DFT results

PtZrSSe3, sheet by GLLB-SC => theoretical direct gap Eg,dir 1.540 eV
InGaAlN3 in P3m1 by SevenNet-l3i5 (machine-learned potential) => bulk modulus 155 GPa